Simulation summary

1. NbTe2 (P-6m2), -2% uniaxial strain along [1-100]: r2SCAN+D3(BJ) density of states within about 0.4 eV of the Fermi level 0.745 states/eV per atom, energy relative to the unstrained cell 2.893 meV/atom, uniaxial stress, positive in tension -1.889 GPa
2. MgCdY₆Si₄ (#123): MS-PBEl density of states within about 0.4 eV of the Fermi level 0.750 states/eV per atom
3. CoPt₂Ni₈ (#12), +1% biaxial strain in the (010) plane: r²SCAN density of states within about 0.4 eV of the Fermi level 1.074 states/eV per atom, spin polarisation near the Fermi level -70.69 %, largest spin moment on one atom 2.043 μB
4. ThRhAs (P-43m): TM density of states within about 0.4 eV of the Fermi level 0.931 states/eV per atom, energy relative to the F-43m order 584.3 meV/atom
5. NbZr₂Ru₄Ge₂Si₂ (#71): r2SCAN-L density of states within about 0.4 eV of the Fermi level 0.568 states/eV per atom
6. Cs2CrClBr5 (I4mm), spins ferromagnetic: r2SCAN+SOC density of states within about 0.4 eV of the Fermi level 1.042 states/eV per atom, largest spin moment on one atom 2.754 μB, largest orbital moment on one atom, in size 0.019 μB
7. HfTi₂Te₆ (#163): rev-vdW-DF2 density of states within about 0.4 eV of the Fermi level 0.509 states/eV per atom, energy relative to the P-31m order with 67% unlike pairs -0.424 meV/atom
8. Ba3FeRuO8 (R3m): LDA density of states within about 0.4 eV of the Fermi level 0.564 states/eV per atom, spin polarisation near the Fermi level 25.61 %, largest spin moment on one atom 2.510 μB
9. Hf4Ta4TeSe3 (I4mm): rVV10 density of states within about 0.4 eV of the Fermi level 0.622 states/eV per atom, shear modulus (Hill average) 40.04 GPa, Young's modulus (Hill average) 98.36 GPa, elastic constant C11 222.0 GPa, elastic constant C13 30.24 GPa, elastic constant C33 49.68 GPa
10. Cr2CN (Pmma): OFR2 density of states within about 0.4 eV of the Fermi level 0.533 states/eV per atom, energy relative to the P-6m2 order 6.685 meV/atom
11. TiNb₁₅ (#221), +2.4% biaxial strain in the (110) plane: GGA-PBEsol density of states within about 0.4 eV of the Fermi level 1.386 states/eV per atom, energy relative to the unstrained cell 6.762 meV/atom, mean in-plane stress, positive in tension 2.588 GPa
12. NbFeNi (#28): HSE06 density of states within about 0.4 eV of the Fermi level 0.615 states/eV per atom, spin polarisation near the Fermi level 7.30 %, largest spin moment on one atom 3.234 μB
13. VSeS (#6), spins ferromagnetic: r2SCAN+D3(BJ) density of states within about 0.4 eV of the Fermi level 0.392 states/eV per atom, spin polarisation near the Fermi level 4.62 %, largest spin moment on one atom 1.026 μB
14. Zr6GeBi2 (P-62m), P-62m order with 50% unlike pairs: GGA-PBEsol density of states within about 0.4 eV of the Fermi level 0.679 states/eV per atom
15. TiCoSi (Pnma), -1% uniaxial strain along [100]: r²SCAN density of states within about 0.4 eV of the Fermi level 0.718 states/eV per atom, energy relative to the unstrained cell 1.214 meV/atom, uniaxial stress, positive in tension -2.616 GPa
16. Mn₃Pt₅ (#10): HISS density of states within about 0.4 eV of the Fermi level 0.330 states/eV per atom, largest spin moment on one atom 4.404 μB